Crystal  Symmetry  Case  Functional  Remark  Result
antifluorite K2PtCl6  Fm-3m  (111) surface, 11.5 Å film  LDA  -  ionization energy 6.60 eV
Mo2SeTe3  P3m1  substitutional chlorine impurity at the selenium site (Cl_{Se}) (site 2 of 2), dopant: Cl, 25%  rVV10  -  lattice constant a 3.532 Å; lattice constant c 27.91 Å; mean distance from the doped site to its 3 nearest neighbours 2.668 Å; change in volume per atom -0.231 %
Ru2Pt2NiAl5  P4mm  -  PBEsol  doubtful: it includes the strain energy of another functional's geometry  formation energy -0.78 eV per atom
Cu5Zn2  R-3m  -  PET-OMat-S (machine-learned potential)  -  volume 12.5 Å³ per atom